First-principles data

## Si(110), with one F on each top Si atom, etch step (*Si)(*SiF)2SiF + H2O(g) → (*Si)(*SiF)SiF(OH) + *SiHF (H2O breaking the Si-Si chain bond), 1.25 nm² cell
r2SCAN+rVV10 results
remark: this method missed its lab check on barriers
activation barrier relative to the adsorbed reactants: 2.89 eV
saddle-point energy relative to the separated-reactant asymptote: 2.46 eV
energy barrier for the reverse reaction: 2.69 eV

## α-quartz SiO2(0001) with 9.7 geminal silanols per nm², etch step (*O)2Si(OH)2 + HF(g) + HF(g) → (*O)SiF(OH)2 + *OH + HF(g) (HF breaking the Si-O back bond, with a second HF as the proton's relay), 1.44 nm² cell
ωB97M-V//r2SCAN+rVV10 results
remark: r2SCAN+rVV10 missed its lab check on barriers; a higher saddle may lie on the way; a lower path may exist; the saddle covers only a later part of the step
activation barrier relative to the adsorbed state: 1.62 eV
saddle-point energy relative to the separated reactants: 0.70 eV

## F-covered Mo(110) (0.9 F atoms per nm² on the terrace), etch step *MoF3 + *F → MoF4(g) (the Mo is an adatom, and takes F from the terrace), 1.12 nm² cell
RPBE//r2SCAN+rVV10 results
remark: not checked against measurements; a structure isn't fully relaxed; the path was followed in a higher electronic state
energy barrier: 0.32 eV
transition-state energy relative to the adsorbed products: 0.26 eV

## amorphous HfO2 with 6.7 OH per nm², reaction C3H9OSi* + H2O → C3H10OSi + OH* at a full inhibitor layer of (diethylamino)trimethylsilane (bound by SiMe3(NEt2) + H* → SiC3H9* + C4H11N; 2.5 per nm²), 1.19 nm² cell
ωB97M-V//r2SCAN+rVV10 results
remark: r2SCAN+rVV10 missed its lab check on layers' densities and losses; one patch of a glass that a learned potential made
activation energy from the adsorbed state: 0.80 eV
ΔE‡ relative to the separated reactants: 0.05 eV
reaction energy before product desorption, relative to the separated reactants: -0.03 eV
reaction energy including product desorption, relative to the separated reactants: 0.52 eV
desorption energy of the gaseous by-product: 0.55 eV

## Si0.5Ge0.5(100)(2×1) with one F per dimer atom, etch step (*Ge)2(*SiF)GeF + HF(g) → (*Ge)(*SiF)GeF2 + *GeH (HF breaking the Ge-Ge back bond), 1.22 nm² cell
HSE06-D3(BJ)//r2SCAN+rVV10 results
remark: r2SCAN+rVV10 missed its lab check on barriers; one random arrangement of the alloy
activation barrier relative to the adsorbed state: 1.84 eV
saddle-point energy relative to the separated reactants: 1.38 eV
energy barrier for the back reaction: 1.08 eV

## Ru(0001), with a quarter layer of O in hcp hollows (2×2), reaction SiMe3(NMe2) → SiMe3* + NMe2* (SiMe3(NMe2) = (dimethylamino)trimethylsilane), 1.01 nm² cell
optB88-vdW//r2SCAN+rVV10 results
remark: r2SCAN+rVV10 missed its lab check on barriers; a higher saddle may lie on the way
activation energy from the adsorbed state: 0.68 eV
ΔE‡ relative to the separated reactants: -0.35 eV

## non-crystalline Si3N4 with 4.3 surface NH2 and 4.3 surface NH per square nanometer, reaction N-H* + MoF6 → N-MoF5* + HF, 1.16 nm² cell
optB88-vdW//r2SCAN+rVV10 results
remark: r2SCAN+rVV10 missed its lab check on barriers; a lower path may exist; its edge-sharing tetrahedra may be unusually reactive; one patch of a glass that a learned potential made; the slab has a lower form
activation energy from the adsorbed state: 0.62 eV
ΔE‡ relative to the separated reactants: -0.52 eV

## amorphous Al2O3 with 7.2 OH per 100 Å² of surface, reaction O-H* + Mo(NtBu)2(NMe2)2 → O-Mo(NtBu)2(NMe2)* + HNMe2 (Mo(NtBu)2(NMe2)2 = bis(tert-butylimido)bis(dimethylamido)molybdenum) at a full inhibitor layer of ethanol (bound by EtOH + OH* → C2H5O* + H2O; 5.4 per nm²), 1.11 nm² cell
ωB97M-V//r2SCAN+rVV10 results
remark: not checked against measurements; a surface atom is drawn up, over an unknown barrier; an unconfirmed saddle; crowded by its periodic images; one patch of a glass that a learned potential made; the slab has a lower form
activation energy from the adsorbed state: 2.69 eV

## clean Ge(001)-(2×1), reaction C2H4(g) → C2H4* (addition to dangling bonds; one C atom bonds to each site) at the two atoms of one dimer (bare Ge and bare Ge), 2.56 nm² cell
rev-vdW-DF2//r2SCAN+rVV10 results
remark: r2SCAN+rVV10 missed its lab check on barriers
activation barrier relative to the adsorbed state: 0.32 eV
ΔE_TS with reactants at infinite separation as reference: -0.26 eV
activation energy for the back reaction: 0.77 eV

## bare AlN(10-10), etch step *NH2 + *NH → *N + NH3(g) (NH3 forming from NH2 and a neighbouring NH; once the site has reacted with 3 HF), 0.93 nm² cell
r2SCAN+rVV10 results
remark: not checked against measurements; the initial surface may have a lower form
energy barrier: 3.11 eV
transition-state energy relative to the adsorbed products: 0.31 eV

## clean (100)-oriented TiN surface, reaction HfCp2Me2 → Hf(C5H5)Me2* + C5H5* (HfCp2Me2 = bis(cyclopentadienyl)dimethylhafnium), 1.16 nm² cell
rev-vdW-DF2//r2SCAN+rVV10 results
remark: r2SCAN+rVV10 missed its lab check on barriers
activation energy from the adsorbed state: 1.30 eV
ΔE‡ relative to the separated reactants: 0.50 eV

## amorphous Ta2O5 with 4.7 OH per 100 Å² of surface, reaction MoO2Br2 → MoO2Br* + Br*, 1.27 nm² cell
ωB97M-V//r2SCAN+rVV10 results
remark: r2SCAN+rVV10 missed its lab check on barriers; a higher saddle may lie on the way; includes a surface proton's move; one patch of a glass that a learned potential made; other bonds change too; the saddle may be that of another motion; the slab has a lower form
activation energy from the adsorbed state: -0.03 eV